Crystal & Symmetry & Case & Functional & Remark & Substitution energy [eV] \\
\hline
chalcopyrite CdSiP₂ & - & Te on the Si site (Te_Si), 1 out of 10 & DFT-r2SCAN & - & 3.4 \\
monoclinic HgZn₂Te₃ & #5 & Ga on the Hg site (Ga_Hg), 1 out of 4 & DFT-r2SCAN & - & 0.5 \\
L10 NbIr & - & Sc on the Nb site (Sc_Nb), 1 out of 16 & DFT-PBEsol & - & -0.2 \\
rhombohedral Th₂Fe₁₇H₃ & #166 & Ta on the Th site (Ta_Th), 1 out of 4 & MS-PBEl & doubtful: it includes the strain energy of another functional's geometry & 3.3 \\
cubic IrSn₂ & #225 & Bi on the Sn site (Bi_Sn), 1 out of 16 & r2SCAN+D3(BJ)+SOC & - & 0.8 \\
monoclinic In₂GaAl₃Sb₆ & #6 & Ge on the Sb site (Ge_Sb) (site 4 of 6), 1 out of 24 & DFT-HSE06 & doubtful & 1.1 \\
tetragonal TiPd₉Al₂ & #123 & Li on the Pd site (Li_Pd) (site 3 of 4), 1 out of 36 & DFT-PBEsol & - & -0.4 \\
monoclinic Ca₄LuB₃O₁₀ & #8 & Al on the B site (Al_B) (site 2 of 2), 1 out of 6 & DFT-r2SCAN & - & 0.4 \\
rhombohedral Ba₂ScBiO₆ & #148 & N on the O site (N_O), 1 out of 18 & DFT-r2SCAN & - & 5.1 \\
monoclinic CaSc₂Zn₉ & #12 & Au on the Zn site (Au_Zn) (site 2 of 3), 1 out of 27 & r2SCAN+SOC & doubtful: it includes the strain energy of another functional's geometry & -0.6 \\
monoclinic Hf₈C₃N₄ & #12 & Sn on the Hf site (Sn_Hf) (next to 1 C and 4 N), 1 out of 16 & DFT-PBEsol & - & 5.1 \\
Ti5Se4 & I4/m & Hf substituting for Ti (7-fold site), 1 in 15 & MACE-MPA-0 (machine-learned potential) & - & 0.2 \\